SrRu2As2 (I4/mmm), (001) surface by DFT-PBE => surface energy γ 0.6 J m-2
Th3SnB (#221), (110) facet by r²SCAN+rVV10 => surface energy γ 1.3 J m-2
Ge5O6F8 (C2/m), (010) surface by r²SCAN+rVV10 => surface energy γ 0.1 J m-2
ZnSnCl6 (#149), (11-22) facet by r²SCAN+rVV10 => surface energy γ 0.3 J m-2
Li2BaI4 (#125), (211) facet by r²SCAN+rVV10 => surface energy γ 0.2 J m-2
Nb3Ru2CuSn3 (#44), (112) facet by DFT (r2SCAN) (remark: may be polar) => surface energy γ 1.9 J m-2
LaNiZn4 (#187), (11-21) facet, NSP calculation by DFT (r2SCAN) => surface energy γ 1.2 J m-2
Rh3B2Bi (#187), (0001) facet by r²SCAN+rVV10 => surface energy γ 1.0 J m-2
KPt2B2H (#123), (001) facet by DFT (r2SCAN) => surface energy γ 0.3 J m-2
Ba3NiRh (#187), (0001) facet by r²SCAN+rVV10 => surface energy γ 0.4 J m-2
cubic Laves phase CuBe2, (111) facet by DFT-PBE => surface energy γ 2.3 J m-2
LaNi (#63), (010) facet, NSP calculation by DFT-PBE => surface energy γ 0.6 J m-2
C15 Au2Bi, (111) facet by DFT-PBE => surface energy γ 0.7 J m-2
SnS2 (#227), (100) facet by r²SCAN+rVV10 => surface energy γ 0.5 J m-2
CeAsH (#194), (10-10) facet by r²SCAN+rVV10 => surface energy γ 1.1 J m-2
MgAu8 (#12), (001) facet, different surface termination by DFT (r2SCAN) => surface energy γ 0.8 J m-2
Y2Hf2HO (#115), (100) facet by DFT-PBE => surface energy γ 0.9 J m-2
Pb4CdO4I2 (#12), (001) facet by r²SCAN+rVV10 => surface energy γ 0.2 J m-2
LaRu2Al2B (#123), (001) facet by DFT (r2SCAN) => surface energy γ 1.4 J m-2
antiperovskite Ba3SnO, (110) facet, different surface termination by r²SCAN+rVV10 => surface energy γ 1.0 J m-2
ThNi2Ge2 (I4/mmm), (103) surface, no spin by r²SCAN+rVV10 => surface energy γ 1.4 J m-2
Mg3Cu2Sb3 (Imm2), (010) surface by DFT (r2SCAN) => surface energy γ 0.7 J m-2
AcThB2C2 (#2), (011) facet by DFT (r2SCAN) => surface energy γ 1.1 J m-2
Ti2Ir (#139), (101) facet by DFT-PBE => surface energy γ 2.3 J m-2